Computed values

Formula  Symmetry  System  Method  Result
InAl3B2Sb6  P3m1  -  PET-OMat-S (machine-learned potential)  G_VRH 26.23 GPa; Young's modulus E in the Hill approximation 67.62 GPa; elastic stiffness c11 83.81 GPa; elastic stiffness c12 34.37 GPa; elastic stiffness c13 32.04 GPa; elastic stiffness c33 122.0 GPa
Br2Ge4O2S  C2/m  -  HISS  calculated electronic band gap 2.04 eV
S  Cmcm  at 8 GPa  rVV10  lowest optical-branch frequency at the BZ center (negative for an imaginary mode) 104.5 cm-1
Ge2N4Sn  Imma  -  rev-vdW-DF2  calculated lowest direct bandgap 0.856 eV